First-principles data

| Crystal | Symmetry | System | Theory | Remark | Conduction band minimum below the vacuum level [eV] | expt. |
|---|---|---|---|---|---|---|
| Ga4Se3S | - | neutral selenium antisite on the gallium site (Se_{Ga}) (site 4 of 4) in a sheet, 32-atom cell | HSE06@PBE | doubtful | 5.18 | - |
| NaYF4 (sodium yttrium fluoride) | R-3m | (11-20) face, 7.7 Å film | LDA | - | 1.58 | - |
| GeSi2N4 | P21/m | (010) face, 4.4 Å film | GGA-PBEsol | - | 5.24 | - |
| AgTlSe | Pnma | (010) face, 6.9 Å film | PBE0@PBE | - | 3.41 | - |
| W2S3Se | Cm | sheet, 2 layers | rev-vdW-DF2 | doubtful | 3.55 | - |
| SnSi2N4 | P21/m | (010) face, 7.6 Å film | rSCAN | - | 5.54 | - |
| WSSe | P-3m1 | sheet, 1 layer | WC | doubtful | 3.30 | - |
| Al2NP | P3m1 | (11-20) surface, 3.5 Å film | SCAN | - | 3.01 | - |
| In2GaSb2As | Imm2 | (010) face, 13.3 Å film | HSEsol | - | 4.24 | - |
| β-silicon nitride | P63/m | (0001) face, 5.9 Å film | PBE+D3(BJ) | - | 3.91 | Si3N4 (amorphous): electron affinity = 2.1 eV |
| LaYO3 (lanthanum yttrium oxide) | P-3m1 | (11-20) face, 3.8 Å film | r²SCAN+D3(BJ)-ATM | - | 1.24 | - |
| HfZrO4 (HZO) | I41/a | (110) face, 5.4 Å film | GGA-PBEsol | - | 2.39 | - |
| Li2HCl | R-3m | (11-20) face, 5.0 Å film | HSE06@PBE | - | 1.48 | - |
| rhombohedral germanium telluride | - | (11-20) face, 10.4 Å film | HSE06@PBE | - | 4.07 | GeTe (R3m): electron affinity = 4.2 eV (2e+20 carriers per cm³, from Al-Al2O3-GeTe junction, tunnelling) |
| Zn2SeTe | P3m1 | (11-20) face, 8.3 Å film | PBEsol+U | - | 3.54 | - |
| Ga2TeSe | - | sheet | r²SCAN+D3(BJ) | doubtful | 3.59 | - |